Simulation summary

(110)-oriented molybdenum with 7.2 × 10¹⁴ sulfur atoms/cm² added to its bare surface, recoil ejection of MoS from the surface, kick along the outward normal to the group MoS as a whole with ligands that it shared with its neighbours, which has 10 Mo-Mo, 1 Mo-S and 3 S-Mo bonds to the surface and whose Mo lies 1.72 Å below the highest atom, 0.84 nm² cell at 0 K, one trajectory after a recoil of 11.58 eV; r2SCAN molecular dynamics; rise of the MoS (at 134.19 fs): 3.52 Å; rise of the MoS (at 167.7 fs): 4.04 Å; rise of the MoS (at 205.92 fs): 4.55 Å; rise of the MoS (at 244.14 fs): 5.02 Å